DFT results

Task: estimate the r²SCAN result for BaGa2H2 [#164].
Answer: lowest optical phonon at the zone centre (negative if imaginary) 96.87 cm⁻¹

Task: estimate the PET-OMat-S (machine-learned potential) result for Cs2Zn3N2S [#191].
Answer: lowest optical phonon at the zone centre (negative if imaginary) -62.44 cm⁻¹

Task: estimate the GGA-PBEsol result for AlB3P4 [#215] (under uniaxial strain of +1% in the [111] direction).
Answer: lowest optical phonon at the zone centre (negative if imaginary) 207.9 cm⁻¹

Q: What does revPBE give for tripotassium phosphide [#194]?
A: The lowest optical phonon at the zone centre (negative if imaginary) is 59.22 cm⁻¹.

Task: estimate the GFN1-xTB (tight binding) result for ZrMoS4 [#187] (biaxial ε∥ = -2.4%, (0001) plane) (remark: doubtful: it relaxed to a cell whose proportions differ from the given one's by over 8%).
Answer: lowest optical phonon at the zone centre (negative if imaginary) 23.47 cm⁻¹

Task: estimate the MACE-MPA-0 (machine-learned potential) result for Na2CdSe2O6 [#166].
Answer: lowest optical phonon at the zone centre (negative if imaginary) -131.0 cm⁻¹

Task: estimate the PET-OMat-S (machine-learned potential) result for ordered Sn0.2Si0.8C [#119].
Answer: lowest optical phonon at the zone centre (negative if imaginary) 137.6 cm⁻¹

Q: What does Stillinger-Weber (force field) give for ordered CdTe0.75Se0.25 [#215] (biaxial ε∥ = -1.5%, (111) plane)?
A: The lowest optical phonon at the zone centre (negative if imaginary) is 76.26 cm⁻¹.

Q: What does PET-MAD-S 1.6 (machine-learned potential) give for LiBiTa2N4 [#119]?
A: The lowest optical phonon at the zone centre (negative if imaginary) is -101.4 cm⁻¹.

Q: What does PET-OMAD-S (machine-learned potential) give for ilmenite NaSbO3 [R-3] (+2.4% biaxial strain in the (0001) plane, other dimensions held)?
A: The lowest optical phonon at the zone centre (negative if imaginary) is 139.1 cm⁻¹.

Task: estimate the GFN1-xTB (tight binding) result for In4AsN3 [#215] (+2.25% uniaxial deformation along [111], cell otherwise fixed).
Answer: lowest optical phonon at the zone centre (negative if imaginary) 50.70 cm⁻¹

Q: What does MACE-MPA-0 (machine-learned potential) give for Na2Pt [P63/mmc] (+1.5% biaxial strain in the (10-10) plane)?
A: The lowest optical phonon at the zone centre (negative if imaginary) is -31.61 cm⁻¹.